{"formula": "bare W(110)", "case": "ordered monolayer of the thiol C12H26S (R-SH → RS* + ½ H2, R = dodecyl), 3.54 molecules per nm², 1 per cell", "xc": "optB88-vdW on rev-vdW-DF2 geometries", "remark": "not checked against measurements; noisy by about 0.05 eV", "work function of the uncoated surface [eV]": 5.06}